DFT (r2SCAN) run on MgNiRh₂B [P4/mmm, #123] finished: real part of the dielectric function at 633 nm = -1.3, ε_2 at 633 nm = 26
DFT (r2SCAN) run on Pt₂Cu₃Zn [P2₁/m, #11] finished: real part of the dielectric function at 633 nm = -9.9, ε_2 at 633 nm = 16